Calculated properties

compound & case & theory & remark & relative enthalpy at 298 K (vs. separated reactants) [kJ mol⁻¹] \\
\hline
intermediate species in the vapor-phase ligand exchange of Pt(CH$_{2}$CHCH$_{2}$)$_{2}$ with SiCl(CH$_{3}$)$_{3}$ producing Pt(CH$_{2}$CHCH$_{2}$)Cl and Si(CH$_{2}$CHCH$_{2}$)(CH$_{3}$)$_{3}$ & singlet spin state, its reacting bonds limited to the old platinum–carbon and the new platinum–chlorine & PW6B95-D3(BJ)//ωB97X-D3(BJ) & not checked against measurements & 47.0 \\
product complex of the gas-phase protolysis Co(Me-amd)2 + HI → Co(Me-amd)I + HMe-amd & quartet; HMe-amd: N,N'-dimethylacetamidine, Me-amd: N,N'-dimethylacetamidinate & ωB97M-V//ωB97X-D3(BJ) & not checked against measurements & -172.6 \\
reactant-side complex (gas-phase ligand exchange, HfHCl$_{3}$ + BH$_{3}$ → HfH$_{2}$Cl$_{2}$ + BH$_{2}$Cl) & singlet spin state & PW6B95-D3(BJ)//ωB97X-D3(BJ) & not checked against measurements & -220.7 \\
the reactant complex of the gas-phase protolysis MoO2F2 + CH3CH(CH3)OH → MoO2(CH3CH(CH3)O)F + HF & singlet & PBE0-D3(BJ)//ωB97X-D3(BJ) & not checked against measurements & -62.2 \\
the reactant complex of the gas-phase oxidative addition NbHCp2 + SiH2Cl2 → NbH(SiH2Cl)Cp2Cl & triplet & PBE0-D3(BJ)//ωB97X-D3(BJ) & not checked against measurements & -22.6 \\
reactant complex of the gas-phase oxidative addition Rh(acac) + SiHCl3 → RhH(SiCl3)(acac) & triplet; acac: acetylacetonate & PBE0-D3(BJ)//ωB97X-D3(BJ) & not checked against measurements; a ground state's spin is unsure & -84.0 \\
the reactant complex of the gas-phase ligand exchange Cu(iPr-amd) + BCl3 → CuCl + BCl2N(C(CH3)(NCH(CH3)2))(CH(CH3)2) & singlet; iPr-amd: N,N'-diisopropylacetamidinate & PW6B95-D3(BJ)//ωB97X-D3(BJ) & not checked against measurements & -99.9 \\
product complex of the gas-phase protolysis Co(Me-amd)2 + HCOOH → Co(Me-amd)(HCOO) + HMe-amd & quartet; HMe-amd: N,N'-dimethylacetamidine, Me-amd: N,N'-dimethylacetamidinate & ωB97M-V//ωB97X-D3(BJ) & not checked against measurements & -129.8 \\